First-principles data

## W (Im-3m), Mo on W's site at the 1/2⟨111⟩ edge dislocation, Burgers vector 1/2⟨111⟩, line along ⟨112⟩, glide plane (110), one defect per 7.7 Å of line
GGA-PBEsol results
distance of its best site from the core's centre: 1.2 Å